First-principles data

In2GaF5 (C2/c), Mg on Ga's site, in the growth that favours it most | r2SCAN+rVV10 with HSE06 band edges (remark: further charges may be stable) | formation energy with Fermi level at valence band top (charge 0) 1.00 eV